DFT results

## clean TiN(100) slab versus an a-Si3N4 slab with mixed termination (4.3 NH2 + 4.3 NH per nm²), initial uptake of RuO4 after the inhibitor benzotriazole (100 Pa; a layer with a one-molecule gap in each cell wherever it stays), partial pressure of the precursor: 10 Pa
transition-state theory on rev-vdW-DF2//r2SCAN+rVV10 (no better than guessing on published processes) results
remark: this method missed its lab check on sticking probabilities; first steps on ideal surfaces, not a film's selectivity; one patch of a glass that a learned potential made; the slab has a lower form; this approach missed its lab check on selectivity; uptake on Si3N4 may be too low; uptake on TiN(100) is rough
log10(rate on TiN(100) / rate on Si3N4) at 150 °C: -0.1
log10(rate on TiN(100) / rate on Si3N4) at 250 °C: -0.1
log10(rate on TiN(100) / rate on Si3N4) at 350 °C: -0.3